At the r²SCAN level, MgCd4O5 [R-3m] shows a ΔHf of -1.56 eV atom⁻¹.

At the r2SCAN+rVV10 level, ZnK2Se2 [Ibam] shows a ΔHf of -1.23 eV atom⁻¹.